Computed values

We ran LDA+U on orthorhombic MnSeO4 [Pnma] (remark: not the ground state) and found that its net magnetic moment μ is 0.83 μB per atom.